When Y incorporated on the Hf sublattice complexed with Ta incorporated on the Hf sublattice (YHf–TaHf) in HfZrO4 (Pc) (polar orthorhombic phase, Hf and Zr in alternate (001) planes, charge +1, spin 1/2, about C1 symmetry, nucleus: Zr with 7 O at 2.04 to 2.26 Å, 3.13 Å from the atom with the most spin) is calculated with r2SCAN on HSE06 geometries (remark: a lower, rearranged state exists), the ⁹¹Zr quadrupole coupling constant CQ is 21.3 MHz and the atomic spin population (Voronoi partitioning) is -0.007 electrons.
When Ta incorporated on the Zr sublattice complexed with La incorporated on the Zr sublattice (TaZr–LaZr) in monoclinic ZrO2 (charge +1, spin 1/2, about C1 symmetry, nucleus: Zr with 7 O at 2.01 to 2.71 Å, 2.71 Å from the atom with the most spin) is calculated with HSE06 hybrid DFT (remark: not checked against measurements; a lower, rearranged state exists; the sign means little, as η is near 1), the ⁹¹Zr quadrupole coupling constant CQ is -26.1 MHz and the nuclear quadrupole coupling asymmetry η is 0.91.